Simulation summary

crystal, space group, system, functional, remark, ionization potential [eV]
(010) LaO2 surface, C2/m, d_slab = 10.2 Å, MVS, -, 3.7
MgPSe3, -, "Bi substituting for Se (Bi_Se) in a sheet, 1/24 substitution", HISS, doubtful, 6.1
ZnTiO3 (zinc metatitanate), P-1, "(001) surface plane, d_slab = 10.0 Å", DFT-PBEsol, -, 7.4
(11-20) MgPb2SSe2 surface, P3m1, d_slab = 10.2 Å, SCAN+rVV10, -, 5.1
(010) Cd2Zn3S5 surface, Cm, d_slab = 3.9 Å, DFT (r2SCAN), -, 6.3
(100) HgZnS2 surface, Pna21, d_slab = 10.2 Å, DFT-PBEsol, -, 5.8
(110) MgGa2GeO6 surface, C2/c, d_slab = 12.9 Å, r²SCAN+D3(BJ), -, 7.6
GaAlNAs, Pmn21, "(100) surface, 8.7 Å film", mBEEF, -, 5.4
Sc2AlNbO7, Cm, "(010) surface, 4.4 Å film", vdW-DF3-opt1, -, 5.8
4H-PbI2, P63mc, "sheet, 1 layer", r²SCAN+D3(BJ), -, 6.6
(110) NaFeGe2O6 pyroxene surface, -, d_slab = 13.1 Å, DFT (r2SCAN), not the ground state, 6.9
NbCuTe2, P21/m, "(010) surface, 7.5 Å film", DFT-PBEsol, -, 4.5
(110) LiAuS2 surface, C2/m, d_slab = 12.6 Å, BEEF-vdW, -, 5.6
(11-20) trigonal lithium hexafluorozirconate surface, -, d_slab = 5.0 Å, r²SCAN+D3(BJ)-ATM, -, 9.1
Pb2O3, Pnma, "(001) surface, 5.9 Å film", mBEEF, -, 5.6
(010) Ba3SiI2 surface, Fddd, d_slab = 6.9 Å, DFT (r2SCAN), -, 2.5